Simulation summary

Calculations on neutral V_{Hf} in hafnium tungsten silicide (HfWSi) (Pnma) (24-atom cell, chemical potentials of the pure elements) with rev-vdW-DF2 (remark: doubtful: it includes the strain energy of another functional's geometry) yield a defect formation energy of 3.92 eV. With PBEsol, we obtain for Cr_{V} in D022 Al3V (I4/mmm) (Cr doping level: 11.1%) a lattice constant a of 3.737 Å, a lattice constant c of 8.223 Å, a mean distance from the doped site to its 12 nearest neighbours of 2.727 Å and a change in volume per atom of -0.433 %. With DD-RSH-CAM, we obtain for C_{N} (site 1 of 4) in gallium aluminum nitride (GaAl6N7) (Imm2) (C doping level: 14.3%) (remark: doubtful: the moment doesn't fit the electron count, so bands are partly filled on this k-mesh) a computed widest gap near the Fermi level of 0.608 eV, a computed gap between filled and empty levels of 0.000 eV, a net spin moment of the cell of 0.600 μB and a largest spin moment on one atom of 0.247 μB. Calculations on Nb12S3Se (Fm-3) with MS-PBEl yield a density of states within about 0.4 eV of the Fermi level of 0.540 states/eV per atom. With PBEsol, we obtain for WSb2S (C2/m) a density of states within about 0.2 eV of the Fermi level of 0.157 states/eV per atom, a shear modulus (Hill average) of 31.04 GPa, a Young's modulus (Hill average) of 78.87 GPa, a Poisson's ratio (Hill average) of 0.270, a longitudinal speed of sound in a polycrystal of 3.470 km/s and a transverse speed of sound in a polycrystal of 1.947 km/s. With HLE17, we obtain for a neutral Ni interstitial in Hf2Ni3CuAl2 (P3m1) (32-atom cell) a density of states within about 0.4 eV of the Fermi level of 0.656 states/eV per atom. With LDA, we obtain for the (11-20) surface plane of Ru-Co compound Ru7Co (P-6m2) (t_film = 5.4 Å) a density of states within about 0.2 eV of the Fermi level of 1.583 states/eV per atom, a spin polarisation near the Fermi level of -3.82 % and a largest spin moment on one atom of 1.406 μB. Calculations on As_{N} (next to 6 Ta) in tantalum molybdenum nitride (Ta2MoN3) (P-6m2) (sublattice concentration 1/12) with HSE06 yield a substitution energy of 5.23 eV. With PET-MAD-S 1.6 (machine-learned potential), we obtain for neutral V_{Al} in Ta-Pd-Al compound TaPd5Al (P4/mmm) (28-atom cell, chemical potentials of the pure elements) a defect formation energy of 2.48 eV. With PET-OMat-S (machine-learned potential), we obtain for neutral V_{Nb} in Nb-Al compound Nb2Al (I4/mcm) (Nb-rich case, periodic cell with 24 atoms) a defect formation energy of 3.02 eV. Calculations on the (100) surface plane of mercury thallium sulfide (HgTl4S2) (P-1) (t_film = 15.5 Å) with r2SCAN yield a mean distance to the nearest neighbour of 2.899 Å, a distance between the film's outermost nuclei of 14.75 Å and a shortest distance between two atoms of 2.721 Å. Calculations on the Ba-Sr-Mg compound Ba5SrMg4 (P4/mmm) with PBEsol yield a density of states within about 0.4 eV of the Fermi level of 1.077 states/eV per atom. Calculations on the (110) surface plane of Ti-Mo-Al compound TiMo2Al (F-43m) (t_film = 11.0 Å) with r2SCAN yield a density of states within about 0.2 eV of the Fermi level of 0.690 states/eV per atom. Calculations on the Sc-Au-Al compound ScAuAl (P-62c) with r²SCAN+D3(BJ)-ATM yield an energy of formation of -0.84 eV per atom. Calculations on neutral Ar_{i} in calcium platinum boride (CaPt3B) (P-31m) (30-atom simulation cell) with HISS yield a density of states within about 0.4 eV of the Fermi level of 0.209 states/eV per atom. With PBEsol, we obtain for a thin film exposing the (010) face of Hf-Co-Zn compound HfCo6Zn5 (thickness ≈ 12 Å, indexed as {110} in the underlying cubic cell, Hg substituted for the outermost Zn) a computed band gap of 0.00 eV. Calculations on a neutral In vacancy (next to 6 As) in In3PAs2 (P-3m1) (24-atom cell, from the pure elements) with PBEsol yield a defect formation energy of 2.02 eV. Calculations on the (010) surface plane of Al2GaHf3NiPd2 (Amm2) (t_film = 12.2 Å) with mBEEF yield a density of states within about 0.2 eV of the Fermi level of 0.588 states/eV per atom. With HISS, we obtain for Ge_{Sn} in wurtzstannite Cu2S4SnZn (sublattice concentration 1/4) a computed widest gap near the Fermi level of 2.107 eV and a computed gap between filled and empty levels of 2.107 eV. With r2SCAN, we obtain for the (100) surface of TaMo6 (I4/mmm) (6.3 Å film) (remark: doubtful: the cells may differ in a second way, such as a distortion that only some of them made, so their differences needn't come from the stated change) a work function of 3.88 eV. Calculations on a sheet of PbAt2 (P63mc) (1 layer) with r²SCAN+rVV10 yield an electron affinity of 3.71 eV. With r2SCAN, we obtain for Hg3SSe3Te2Zn3 (Cm) a hole mass (harmonic mean over directions) of 0.126 m_e and an energy of mixing from Hg3Zn3Se4Te2 and Hg3Zn3S4Te2 in the Cm structure of -3.828 meV/atom. With r²SCAN+rVV10, we obtain for the (110) surface of Zr3FeN (Cmcm) (12.5 Å film) a surface energy of 2.31 J/m². With PBEsol, we obtain for Pd_{Si} in xifengite (Fe5Si3) (Pd doping level: 16.7%) a lattice constant a of 6.761 Å, a lattice constant c of 4.617 Å, a mean distance from the doped site to its 11 nearest neighbours of 2.544 Å and a change in volume per atom of 4.946 %.